Computed values

Crystal	System	Theory	Result
t-phase (P42/nmc) Hf0.5Zr0.5O2 with Sn dopants on 6.25% of cation sites and non-charge-compensating vacancies on 1.56% of O sites	stress-free, Hf15Zr15Sn2O63 SQS supercell, one configuration	r²SCAN+rVV10	average Bader charge of Sn 2.02 e; average Bader charge of Hf 2.73 e; average Bader charge of Zr 2.69 e; average Bader charge of O -1.36 e
tetragonal (P42/nmc) ZrO2 with Sn on 3.12% of the cation sites and uncompensated vacancies on 1.56% of the O sites	stress-free, one quasi-random Zr31SnO63 cell	r²SCAN+rVV10	average Bader charge of Sn 1.44 e; average Bader charge of Zr 2.69 e; average Bader charge of O -1.35 e